First-principles data

According to r2SCAN, vanadium at the Rh position in L12 TaRh3 (1 of 24 replaced) has a lattice constant a of 3.867 Å, a mean distance from the doped site to its 12 nearest neighbours of 2.731 Å and a change in volume per atom of 0.254 %.
According to PBEsol, Te_I (site 2 of 4) in RaI4 (space group No. 2) (1 of 24 replaced) has a substitution energy of 1.7 eV.
According to MACE-MPA-0 (machine-learned potential), YSc2N3 (space group P21/m) has a bulk modulus of 186 GPa.
At the LDA level, neutral v_Mg (site 1 of 2) in Mg2CdZn3O6 (space group No. 6) (relative to the pure elements, supercell of 24 atoms) (remark: doubtful: it includes the strain energy of another functional's geometry) shows a defect formation energy of 8.4 eV.
According to r2SCAN+SOC, LaY3Zn3Ga (space group R3m) has a density of states within about 0.4 eV of the Fermi level of 0.765 states/eV per atom.
According to PBEsol, Fe_Ni (site 3 of 3) in ScNi7 (space group No. 187) (1 of 21 replaced) has a lattice constant a of 5.051 Å, a lattice constant c of 4.103 Å, a mean distance from the doped site to its 12 nearest neighbours of 2.525 Å and a change in volume per atom of 0.472 %.
According to r2SCAN, a (110)-oriented surface of fergusonite gadolinium orthotantalate (space group No. 15) (14.4-Å-thick slab) has an ionization energy of 5.4 eV.
At the HISS level, the (001) surface of KMnO4 (space group Pnma) (3.7 Å film) shows an ionization energy of 9.2 eV.
According to SOGGA, a neutral Cu interstitial in Cd2Hg2STe3 (space group Pmm2) (32-atom cell, from the pure elements) (remark: doubtful: it includes the strain energy of another functional's geometry) has a defect formation energy of 1.2 eV.
At the PBEsol level, Sb_Sn (4-fold site) in MgIr2Sn2 (space group No. 13) (1 of 12 replaced) shows a substitution energy of 0.2 eV.
At the PBEsol level, BaZnBiSb (space group No. 139) shows a bulk modulus of 40 GPa.
According to PBEsol, a (0001)-oriented surface of trigonal tellurium (11.9-Å-thick slab) has a mean distance to the nearest neighbour of 3.042 Å, a distance between the film's outermost nuclei of 9.493 Å and a shortest distance between two atoms of 3.041 Å.
According to HSE06, a (10-10)-oriented surface of CeSn (space group No. 194) (11.3-Å-thick slab) (remark: doubtful: it includes the strain energy of another functional's geometry) has a surface energy of 0.5 J/m2.
According to r2SCAN, Lu2Pt10AsP (space group I4/mmm) has a density of 17.39 g/cm³, a mean distance to the nearest neighbour of 2.582 Å, a lattice constant a of 5.705 Å, a lattice constant c of 14.12 Å, a mean distance from As to its 8 nearest neighbours of 2.518 Å and a mean distance from P to its 8 nearest neighbours of 2.469 Å.
At the PET-MAD-S 1.6 (machine-learned potential) level, Li2AgAsSe3S (space group No. 8) shows a transverse speed of sound in a polycrystal of 1.729 km/s and an elastic Debye temperature of 202.5 K.
According to r2SCAN, a (101)-oriented surface of TiNiCu2 (space group No. 129) (8.8-Å-thick slab) has a work function of 4.6 eV.
At the PBEsol level, Pb_V in Cs2VBr6 (space group No. 225) (1 of 4 replaced) shows a net spin moment of the cell of 3 μB and a largest spin moment on one atom of 1.022 μB.
At the vdW-DF2 level, a (010)-oriented surface of NiCu2Sn4 (space group No. 12) (10.3-Å-thick slab) shows a work function of 4.3 eV.
According to HSE06, P_N (next to 5 Ti and 1 V) in Ti5VC3N3 (space group No. 6) (1 of 6 replaced) has a density of states within about 0.4 eV of the Fermi level of 0.253 states/eV per atom.
According to PBEsol, Ti2Ru5Al3 (space group No. 2) has a density of states within about 0.4 eV of the Fermi level of 0.620 states/eV per atom.
According to PBEsol, Au_Pt in PtPdGe4 (space group No. 166) (1 of 4 replaced) has a substitution energy of 1.2 eV.
At the WC level, CuAg3Cd2Ge2S2Te6 (space group No. 1) (remark: doubtful: it includes the strain energy of another functional's geometry) shows an energy of mixing from Cu2CdGeSTe3 and Ag2CdGeSTe3 in the Cm structure of 2.499 meV/atom.
At the PBEsol level, a slab model of the (100) surface of MgY4In3 (approx. thickness: 10 Å, orientation: {110} (parent cubic basis)) shows a lattice constant a of 5.234 Å, a lattice constant b of 14.93 Å, a mean distance to the nearest neighbour of 3.185 Å and a height between the outermost atoms of 8.134 Å.
At the PET-OMAD-S (machine-learned potential) level, Pd7Cu2 (space group No. 12) shows an energy of formation of 0.0 eV/atom.
At the MACE-MPA-0 (machine-learned potential) level, Ti2Mn2Co2SnGe (space group P-4m2) shows an energy of mixing from TiMnCoGe and TiMnCoSn in the F-43m structure of 21.36 meV/atom.
At the r2SCAN level, neutral v_Pd in FePd2Ni5 (space group No. 139) (relative to the pure elements, supercell of 32 atoms) shows a defect formation energy of 1.3 eV.
At the PBEsol+D3 level, HgZn2CdS4 (space group Pm) shows a mean electron mass of 0.10 m_e.
At the SevenNet-0 (machine-learned potential) level, CuAg6Pd5Sn4 (space group No. 42) shows a volume of 18 Å³/atom.
According to PBEsol, a (110)-oriented surface of NaBH3 (space group No. 2) (11.2-Å-thick slab) has a surface energy of 0.2 J/m2.
According to HSE06, an atomically thin sheet of TaWS3Te (remark: doubtful) has a work function of 5.8 eV.
At the r2SCAN level, Ge substituting for Si in Li4Pt3Si (space group R32) (1 in 4) shows a density of states within about 0.4 eV of the Fermi level of 0.243 states/eV per atom.
According to r2SCAN, Li_Al (6-fold site) in Cu2Al3 (space group No. 164) (1 of 18 replaced) has a density of states within about 0.4 eV of the Fermi level of 0.228 states/eV per atom.